DFT results

r2SCAN gives Fe6NiPt (Fm-3m) a density ρ of 9.84 g/cm^3, a decomposition energy (negative if stable) of 98 meV per atom, an E_coh per atom of 4.84 eV/atom and a DOS at the Fermi level of 1.01 per eV per atom.

HSE06 predicts that Cs3MgCo2FeO8 (P-4) has an enthalpy of formation of -1.53 eV/atom.

r2SCAN+rVV10 predicts that GaSn2O3(BO3) (P-1) has a volume per atom of 11.6 A^3/atom.

r2SCAN predicts that ordered Hg0.5Zn0.5F2 (C2/c) has a magnetic moment per atom of 0.00 μ_B/atom.

PBEsol+DMFT at 600 K, paramagnetic gives Cu2Mg3O5 (C2/m) (double counting: following, bands: pbesol, kelvin: 600) a DMFT long-time local moment along one axis in the paramagnetic state, maximum over sites of 0.88 μB and a largest equal-time local moment ⟨m_z²⟩^(1/2) from dynamical mean-field theory (DMFT) of 0.95 μB.

r2SCAN+rVV10 gives Ni2HfZrS6 (P3m1) a magnetic moment per atom of 0.01 μ_B/atom.

r2SCAN+rVV10 predicts that SiTeS4 (P-1) has a volume per atom of 27.3 A^3/atom.

HSE06 predicts that CrV2O5 (Cc) has an enthalpy of formation of -2.59 eV/atom.

r2SCAN+rVV10 gives the (10-10) surface of BiI2F (P-3m1) a surface energy of 0.18 J/m^2.

r2SCAN predicts that CaZrO (P4/nmm) has a magnetic moment per atom of 0.00 μ_B/atom.

r2SCAN predicts that 2H delafossite AgAlO2 has an enthalpy of formation of -2.19 eV/atom.

r2SCAN predicts that PdAu (112) (I41/amd) has a surface energy of 1.25 J/m^2.

r2SCAN gives Ag5(HF2)2F8 (C2/m) an enthalpy of formation of -1.38 eV/atom.

r2SCAN gives ZrMnB4 (P6/mmm) a max. atomic moment of 2.90 μB, a magnetization of 0.00 T, a modulus of the electron spin polarization P(EF) of 0.00 % and a lowest energy among non-FM spin configurations, referenced to FM of -18.5 meV per magnetic atom.

r2SCAN gives the (112) surface of Rh3PtAl4 (P4/mmm) a surface energy of 1.59 J/m^2.

r2SCAN gives CuGe3 (P-3m1) an enthalpy of formation of 0.02 eV/atom.

G0W0 with the Bethe-Salpeter equation (from r2SCAN) predicts that MgSiO3 ilmenite has a G0W0-BSE energy of the first direct exciton of 9.24 eV and a calculated exciton binding energy Eb accounted for in the optical band gap of 0.57 eV.

HSE06 predicts that AgCuO2 (C2/m) has a calculated smallest valence-to-conduction band separation at the same k-point of 1.88 eV, a calculated SOC-corrected band gap of 1.10 eV, a density ρ of 6.40 g/cm^3 and a decomposition energy (negative if stable) of 112 meV per atom.

r2SCAN gives Be13C5N2 (I-4m2) a density ρ of 2.52 g/cm^3, a decomposition energy (negative if stable) of 52 meV per atom and an E_coh per atom of 5.32 eV/atom.

r2SCAN gives LuReN3 (121) (Pnma) an electron work function of 4.44 eV.

r2SCAN+U predicts that CrOsTcO6 (R3) has a volume per atom of 11.3 A^3/atom.

r2SCAN+rVV10 predicts that YMoSe3 (P-1) (remark: the magnetic order is undecided) has a max. atomic moment of 0.56 μB, a magnetization of 0.00 T, a modulus of the electron spin polarization P(EF) of 0.00 % and a lowest energy among non-FM spin configurations, referenced to FM of -3 meV per magnetic atom.

r2SCAN+rVV10 gives MgMo2Se7 (P1) a volume per atom of 23.1 A^3/atom.

r2SCAN+U+rVV10 predicts that CsMo2Br7 (I41/amd) has a density ρ of 4.82 g/cm^3 and a decomposition energy (negative if stable) of 69 meV per atom.

HSE06 gives NiN2O2F4 (C2/m) a calculated band gap Eg of 2.46 eV.

r2SCAN predicts that Sr2WO4S (P21/c) has an enthalpy of formation of -2.68 eV/atom.

r2SCAN+rVV10 gives VPdCuP2 (Pmn21) an enthalpy of formation of -0.54 eV/atom.

HSE06 gives HfWO4 (P21/c) a calculated band gap Eg of 0.19 eV.

r2SCAN+rVV10 gives Ti3AuSb5 (P-1) (remark: the magnetic order is undecided) a max. atomic moment of 0.83 μB, a magnetization of 0.02 T, a modulus of the electron spin polarization P(EF) of 5 % and a lowest energy among non-FM spin configurations, referenced to FM of -2 meV per magnetic atom.

r2SCAN+rVV10 gives BaGa4C5 (P-1) a volume per atom of 15.9 A^3/atom.

r2SCAN gives Ti2Mo (I4/mmm) a density ρ of 6.42 g/cm^3, a decomposition energy (negative if stable) of 47 meV per atom, an E_coh per atom of 5.04 eV/atom and a DOS at the Fermi level of 1.22 per eV per atom.

r2SCAN+U+rVV10 predicts that LiV6OF23 (P1) has a calculated smallest valence-to-conduction band separation at the same k-point of 0.07 eV.